{"compound": "BeZnS2", "space_group": "R3m", "system": "+1.6% (0001) biaxial strain", "method": "DD-RSH-CAM", "calculated bandgap energy [eV]": 4.6}
{"compound": "Ir4P4Te3S", "space_group": "R3", "system": "-1.5% biaxial strain in the (0001) plane", "method": "hybrid DFT (HSE06)", "calculated bandgap energy [eV]": 1.5}
{"compound": "MgCdS2", "space_group": "P-4m2", "method": "DFT-PBEsol", "calculated bandgap energy [eV]": 1.9}
{"compound": "Bi4Se4I3Cl", "space_group": "Cm", "method": "HSE06+D3(BJ)", "calculated bandgap energy [eV]": 1.8}
{"compound": "Li2HgCl4", "space_group": "I-42m", "system": "pressurized to 0.5 GPa", "method": "hybrid DFT (HSE06)", "calculated bandgap energy [eV]": 4.3}
{"compound": "In2GeO", "space_group": "R-3m", "method": "DFT-PBEsol", "calculated bandgap energy [eV]": 0.0}
{"compound": "Li3PSe4", "space_group": "Pmn21", "method": "GW (G₀W₀@r2SCAN)", "calculated bandgap energy [eV]": 3.6}
{"compound": "ScVB4", "space_group": "Immm", "method": "MS0", "calculated bandgap energy [eV]": 0.0}